Simulation summary

At the DFT (r2SCAN) level, YCuSe2 [P3m1] (carriers: holes, per-atom: 0.1) shows a r2SCAN Tc for p-type doping of 0.1 holes per atom of 0.0 K, a superconducting Tc from an anisotropic r2SCAN calculation at a hole concentration of 0.1 per atom of 0.0 K, an e-ph coupling parameter for 0.1 doped holes per atom using the r²SCAN functional of 0.19 and a logarithmic average phonon frequency ω_log at 0.1 holes per atom in r2SCAN of 11.9 meV.